Crystal & Symmetry & Case & Theory & Remark & Result \\
\hline
ZrMg₂S₃O & Cm & - & DFT (LDA) & - & orientationally averaged effective hole mass (harmonic average) 0.566 m₀ \\
Na2AsH & I4mm & - & PET-OMAD-S (machine-learned potential) & - & Hill shear modulus 9.56 GPa; VRH Young's modulus 24.65 GPa; elastic stiffness c11 44.00 GPa; elastic stiffness c12 8.55 GPa; elastic stiffness c13 8.79 GPa; elastic stiffness c33 36.09 GPa \\
Sc₂CuPd & Fm3̄m & - & sX-LDA & - & computed VBM–CBM gap 0.00 eV \\
InZnScY & F4̄3m & constrained to the YScAgIn lattice & TPSS & - & density of states N(E) averaged over approximately EF ± 0.2 eV 0.785 states/eV per atom; average Fermi velocity 2.874 10⁵ m/s \\
Ca₂SrO₃ & P3̄m1 & 4 GPa & DFT (r2SCAN) & without LO-TO splitting & highest-frequency Γ mode without LO–TO splitting 523 cm^-1 \\
Bi₂In₂CoAg & F222 & - & DFT (r2SCAN) & - & net magnetic moment μ 0.26 Bohr magnetons per atom \\
PbZnSr₂Te₄ & P2/m & - & HISS+SOC & - & computed VBM–CBM gap 1.13 eV \\
InHg₂CuTe₄ & Cm & - & WC & doubtful: it includes the strain energy of another functional's geometry & E_form -0.17 eV per atom \\
HfAuZn2 & Fm-3m & - & WC & - & density of states N(E) averaged over approximately EF ± 0.2 eV 0.542 states/eV per atom; average Fermi velocity 4.429 10⁵ m/s \\
NbVW2 & P4/mmm & - & optPBE-vdW & without LO-TO splitting & highest-frequency Γ mode without LO–TO splitting 310 cm^-1 \\
Sn₂Ru₂LaCa & P4mm & - & r2SCAN+rVV10+SOC & - & V/N 24.1 Å³ per atom \\
CoFeCaSi₂ & I4̄m2 & - & hybrid DFT (HSE06) & - & V/N 14.9 Å³ per atom \\